Q: What does mBJ give for trigonal ZnPbS<sub>2</sub> (space group P3m1)?
A: The calculated band gap is 1.65 eV.